Within DFT (r2SCAN), the scandium gallium carbide Sc2GaC (R3m) is found to have a cell volume per atom of 17 Å^3/atom.